DFT results

According to r²SCAN+rVV10, a C atom (in C5H4F3O2, which has no bond to the surface; bonded to H and 2 C) of reacted trifluoroacetylacetone (enol) (split into C5H4F3O2 (with no bond to the surface) and H (on N)) on β-Si₃N₄ (0001) with surface densities of 6.0 nm⁻² for NH₂ and 6.0 nm⁻² for NH (at a coverage of 0.67/nm²) (remark: other products may be lower) has an interatomic distance between bonded C and H atoms of 1.08 Å, a shortest C–C bond length of 1.40 Å, a largest bonded C–C distance of 1.42 Å and a height above the topmost non-hydrogen atom of the adsorbate-free surface of 3.3 Å.

According to r²SCAN+rVV10, a C atom (in C12H14O3Y; bonded to H, 2 C and Y; one of 6 alike) of the adsorbed product of the step O-Y(MeCp)2* + O3 → O-Y(MeCp)(MeCpO3)* (earlier: Y(MeCp)3 binds at O-H and loses MeCp as MeCpH) on α-cristobalite SiO₂(101) surface with 4.9 single silanol groups per nm² (at a coverage of 0.61/nm²) (remark: the product may have lower forms) has an interatomic distance between bonded C and H atoms of 1.08 Å, a shortest C–C bond length of 1.41 Å, a largest bonded C–C distance of 1.42 Å, an interatomic distance between bonded C and Y atoms of 2.61 Å and a height above the topmost non-hydrogen atom of the adsorbate-free surface of 1.9 Å.

At the r²SCAN+rVV10 level, a C atom (in C2H5O; bonded to 3 H and C) of the adsorbed product of the step OH* + EtOH → OEt* + H2O on hydroxylated bixbyite In₂O₃(111) substrate with 3.4 × 10¹⁴ bridging OH groups/cm² (at a coverage of 0.56/nm²) (remark: the product may have lower forms) shows an interatomic distance between bonded C and H atoms of 1.09 Å, a length of the C–C bond of 1.52 Å and a height above the topmost non-hydrogen atom of the adsorbate-free surface of 1.8 Å.

At the r²SCAN+rVV10 level, a C atom (bonded to H, 2 C and Ru; C-C 1.50 to 1.51 Å, C-Ru 2.14 Å) of intact adsorbed RuCp2 on clean RuAl(110) slab (at a coverage of 1.00/nm²) (remark: partly dissociated, with a bond stretched by over 18%; at best metastable, as a reacted form is lower) shows an interatomic distance between bonded C and H atoms of 1.10 Å and a height above the topmost non-hydrogen atom of the adsorbate-free surface of 2.5 Å.

According to r²SCAN+rVV10, a C atom (bonded to H, N and C, and to Ta of the surface; C-N 1.45 Å, C-C 1.50 Å, C-surface Ta 2.35 Å) of intact adsorbed pyridine on adsorbate-free Ta(110) (at a coverage of 0.81/nm²) has an interatomic distance between bonded C and H atoms of 1.09 Å and a height above the topmost non-hydrogen atom of the adsorbate-free surface of 1.9 Å.

According to r²SCAN+rVV10, a C atom (in C7H20NSi, which has no bond to the surface; bonded to 3 H and C; 2.3 Å above the adsorbate-free surface's top heavy atom) of reacted SiMe3(NEt2) (turned into C7H20NSi (with H from the slab, with no bond to the surface)) on hydroxyl-covered anatase TiO₂(001) with a terminal OH density of 4.7 × 10¹⁴ cm⁻² (at a coverage of 0.78/nm²) (remark: the real surface's full reconstruction is left out; other products may be lower) has an interatomic distance between bonded C and H atoms of 1.09 Å and a length of the C–C bond of 1.51 Å.